{"compound": "a-InGaZnO₄ (cooling rate 270 K/ps)", "system": "Ga atom (neighbours O at 1.86, 1.90 and 1.91 Å; H at 1.67 and 2.05 Å; nearest metal Zn at 3.17 Å; 1.67 Å from the defect) at an O vacancy holding two H (charge 0; as two H on metals; the missing O was bonded to 1 In, 1 Ga and 2 Zn; nearest metals Ga at 1.8 Å, Zn at 2.0 Å, In at 2.2 Å, Zn at 2.3 Å and In at 3.6 Å)", "method": "r2SCAN meta-GGA", "remark": "not checked against measurements; a learned potential made the glass; with the core hole its sign may differ", "initial-state Ga 1s binding-energy shift (relative to its element's mean in the defect-free film) [eV]": 0.64, "initial-state Ga 1s binding-energy shift (relative to the same atom without the defect) [eV]": 0.47}